Simulation summary

- the reaction CH2N* → HCN* + H* on Ir(111): harmonic transition-state theory on rev-vdW-DF2 (remark: this method missed its lab check on barriers; the saddle is mainly another motion than the bond's breaking) base-10 logarithm of the forward reaction rate constant in s⁻¹ at 200 °C 3.0, base-10 logarithm of the forward reaction rate constant in s⁻¹ at 300 °C 4.8, base-10 logarithm of the forward reaction rate constant in s⁻¹ at 400 °C 6.0, base-10 logarithm of the per-site reverse rate constant in s⁻¹ at 300 °C and unit coverages 5.5
- reaction C5H6* → C5H5* + H* on the Rh(111) surface: harmonic transition-state theory on RPBE//rev-vdW-DF2 base-10 logarithm of the forward reaction rate constant in s⁻¹ at 200 °C 10.3, base-10 logarithm of the forward reaction rate constant in s⁻¹ at 300 °C 10.9, base-10 logarithm of the forward reaction rate constant in s⁻¹ at 400 °C 11.2, base-10 logarithm of the per-site reverse rate constant in s⁻¹ at 300 °C and unit coverages 5.3, log10 of the probability of reaction per surface impingement from the gas at 300 °C -0.6
- reaction of adsorbed cyclo[CCHCHCH(O)CHCH] with adsorbed O to adsorbed cyclo[CCCHCH(O)CHCH] and OH on Mo(110): harmonic transition-state theory on RPBE//rev-vdW-DF2 log10 of the forward rate coefficient in s⁻¹ per surface site at 200 °C, for unit coverages of the reactants -1.6, log10 of the forward rate coefficient in s⁻¹ per surface site at 300 °C, for unit coverages of the reactants 1.0, log10 of the forward rate coefficient in s⁻¹ per surface site at 400 °C, for unit coverages of the reactants 2.8, base-10 logarithm of the per-site reverse rate constant in s⁻¹ at 300 °C and unit coverages 5.8
- reaction Ru(cymene)(chd)* + O* → Ru(cyclo[CH2CHCHCHCHCH])(cymene)* + OH* on Ru(0001), chd: 1,3-cyclohexadiene, cymene: p-cymene: harmonic transition-state theory on r2SCAN+rVV10//rev-vdW-DF2 (remark: the same calculation in rev-vdW-DF2 missed its lab check on barriers) log10 of the forward rate coefficient in s⁻¹ per surface site at 200 °C, for unit coverages of the reactants -8.5, log10 of the forward rate coefficient in s⁻¹ per surface site at 300 °C, for unit coverages of the reactants -4.7, log10 of the forward rate coefficient in s⁻¹ per surface site at 400 °C, for unit coverages of the reactants -2.1, base-10 logarithm of the per-site reverse rate constant in s⁻¹ at 300 °C and unit coverages -23.8
- the reaction COH* → OH* + C* on Sc/Si-terminated ScSi(010) (axes c < a < b): harmonic transition-state theory on RPBE//rev-vdW-DF2 (remark: the program warned about an electronic state; no saddle, as the path falls straight to the products) base-10 logarithm of the forward reaction rate constant in s⁻¹ at 200 °C 12.4, base-10 logarithm of the forward reaction rate constant in s⁻¹ at 300 °C 12.4, base-10 logarithm of the forward reaction rate constant in s⁻¹ at 400 °C 12.4
- the reaction W(C2H4)F5* → WF5* + C2H4* on W(110): harmonic transition-state theory on optB88-vdW//rev-vdW-DF2 (remark: the same calculation in rev-vdW-DF2 missed its lab check on barriers; a bond is so stretched that an adsorbate may be little more than its pieces; the saddle is mainly another motion than the bond's breaking) base-10 logarithm of the forward reaction rate constant in s⁻¹ at 200 °C 10.8, base-10 logarithm of the forward reaction rate constant in s⁻¹ at 300 °C 11.1, base-10 logarithm of the forward reaction rate constant in s⁻¹ at 400 °C 11.3
- decomposition of adsorbed cyclic CH(SiI3)CHCHCHCH to adsorbed cyclopentadienyl and adsorbed SiI3 on the silicon-terminated (011) surface of IrSi (axes ordered b < a < c): harmonic transition-state theory on rev-vdW-DF2 (remark: this method missed its lab check on barriers) base-10 logarithm of the forward reaction rate constant in s⁻¹ at 200 °C 3.8, base-10 logarithm of the forward reaction rate constant in s⁻¹ at 300 °C 5.7, base-10 logarithm of the forward reaction rate constant in s⁻¹ at 400 °C 7.0, base-10 logarithm of the per-site reverse rate constant in s⁻¹ at 300 °C and unit coverages -5.0, log10 of the probability of reaction per surface impingement from the gas at 300 °C 0.0
- Al(C2H5)2Br* → Al(C2H5)2* + Br* on the Al-terminated Al3Ta(110) surface: harmonic transition-state theory on r2SCAN+rVV10//rev-vdW-DF2 (remark: the same calculation in rev-vdW-DF2 missed its lab check on barriers) base-10 logarithm of the forward reaction rate constant in s⁻¹ at 200 °C 7.9, base-10 logarithm of the forward reaction rate constant in s⁻¹ at 300 °C 8.7, base-10 logarithm of the forward reaction rate constant in s⁻¹ at 400 °C 9.3, base-10 logarithm of the per-site reverse rate constant in s⁻¹ at 300 °C and unit coverages 11.9, log10 of the probability of reaction per surface impingement from the gas at 300 °C 0.0
- reaction cyclo[CH(SiH)CHCHCHCH]* → (Cp)* + SiH* on Si-terminated CoSi2(111): harmonic transition-state theory on optB88-vdW//rev-vdW-DF2 (remark: the same calculation in rev-vdW-DF2 missed its lab check on barriers; the barrier may be too low, as DFT didn't follow the whole path) base-10 logarithm of the forward reaction rate constant in s⁻¹ at 200 °C 0.9, base-10 logarithm of the forward reaction rate constant in s⁻¹ at 300 °C 2.8, base-10 logarithm of the forward reaction rate constant in s⁻¹ at 400 °C 4.2, base-10 logarithm of the per-site reverse rate constant in s⁻¹ at 300 °C and unit coverages 5.5
- surface reaction Al(C2H5)2_ads → Al(C2H5)_ads + C2H5_ads at the Al/Ir-terminated (110) surface of IrAl: harmonic transition-state theory on r2SCAN+rVV10//rev-vdW-DF2 (remark: the same calculation in rev-vdW-DF2 missed its lab check on barriers) base-10 logarithm of the forward reaction rate constant in s⁻¹ at 200 °C 8.4, base-10 logarithm of the forward reaction rate constant in s⁻¹ at 300 °C 9.2, base-10 logarithm of the forward reaction rate constant in s⁻¹ at 400 °C 9.8, base-10 logarithm of the per-site reverse rate constant in s⁻¹ at 300 °C and unit coverages 5.4
- the reaction SiH2N(C(CH3)(NCH3))(CH3)* → SiHN(C(CH3)(NCH3))(CH3)* + H* on Co(0001): harmonic transition-state theory on RPBE//rev-vdW-DF2 base-10 logarithm of the forward reaction rate constant in s⁻¹ at 200 °C 7.3, base-10 logarithm of the forward reaction rate constant in s⁻¹ at 300 °C 8.2, base-10 logarithm of the forward reaction rate constant in s⁻¹ at 400 °C 8.9, base-10 logarithm of the per-site reverse rate constant in s⁻¹ at 300 °C and unit coverages 6.8
- reaction Al(C2H5)3* → Al(C2H5)2* + C2H5* on Al/Ni-terminated NiAl(110) precovered with 2.1 CH2CHCH2 per nm², in-plane cell area 0.94 nm²: harmonic transition-state theory on rev-vdW-DF2 (remark: this method missed its lab check on clean surfaces' barriers; only an estimate, as no saddle converged; may be too fast, as any rise to the separated fragments isn't counted) base-10 logarithm of the forward reaction rate constant in s⁻¹ at 200 °C 8.4, base-10 logarithm of the forward reaction rate constant in s⁻¹ at 300 °C 8.9, base-10 logarithm of the forward reaction rate constant in s⁻¹ at 400 °C 9.3, log10 of the reactive uptake coefficient at 300 °C, excluding site blocking by the layer -0.5
- reaction Ru(CH3C(O)CC(CH3)O)(acac)2* → Ru(acac)2* + CH3C(O)CC(CH3)O* on Ru/Si-terminated CsCl-type RuSi(110), acac: acetylacetonate: harmonic transition-state theory on RPBE//rev-vdW-DF2 base-10 logarithm of the forward reaction rate constant in s⁻¹ at 200 °C 9.1, base-10 logarithm of the forward reaction rate constant in s⁻¹ at 300 °C 9.8, base-10 logarithm of the forward reaction rate constant in s⁻¹ at 400 °C 10.3, base-10 logarithm of the per-site reverse rate constant in s⁻¹ at 300 °C and unit coverages 6.4
- HCN* → CH* + N* on the Si-terminated TaSi2(10-12) surface: harmonic transition-state theory on optB88-vdW//rev-vdW-DF2 (remark: the same calculation in rev-vdW-DF2 missed its lab check on barriers) base-10 logarithm of the forward reaction rate constant in s⁻¹ at 200 °C 4.9, base-10 logarithm of the forward reaction rate constant in s⁻¹ at 300 °C 6.3, base-10 logarithm of the forward reaction rate constant in s⁻¹ at 400 °C 7.4, log10 of the probability of reaction per surface impingement from the gas at 300 °C 0.0
- elementary step *HCl → *Cl + *H on Cu(111): harmonic transition-state theory on optB88-vdW//rev-vdW-DF2 (remark: the same calculation in rev-vdW-DF2 missed its lab check on barriers) base-10 logarithm of the forward reaction rate constant in s⁻¹ at 200 °C 10.1, base-10 logarithm of the forward reaction rate constant in s⁻¹ at 300 °C 10.4, base-10 logarithm of the forward reaction rate constant in s⁻¹ at 400 °C 10.6, base-10 logarithm of the per-site reverse rate constant in s⁻¹ at 300 °C and unit coverages 2.9, log10 of the probability of reaction per surface impingement from the gas at 300 °C -1.3
- AlClF* → AlF* + Cl* on the Al-terminated RuAl(100) surface: harmonic transition-state theory on RPBE//rev-vdW-DF2 base-10 logarithm of the forward reaction rate constant in s⁻¹ at 200 °C 9.1, base-10 logarithm of the forward reaction rate constant in s⁻¹ at 300 °C 9.8, base-10 logarithm of the forward reaction rate constant in s⁻¹ at 400 °C 10.3, base-10 logarithm of the per-site reverse rate constant in s⁻¹ at 300 °C and unit coverages 10.2